{"formula": "inverse spinel magnesium orthotitanate", "sg": "Imma", "case": "(001) biaxial strain, ε = +1.5%", "xc": "PBEsol", "mean atomic volume [Å³ per atom]": 10.8}
{"formula": "Ge₄Si₅C₃", "sg": "P3m1", "case": "+1.6% biaxial (0001) strain at constant perpendicular cell length", "xc": "r²SCAN", "average DOS within approximately ±0.4 eV of the Fermi level [states/eV per atom]": 0.090, "energy relative to the unstrained structure [meV atom⁻¹]": 6.059, "mean in-plane stress σ_∥ (positive = tensile) [GPa]": 3.754}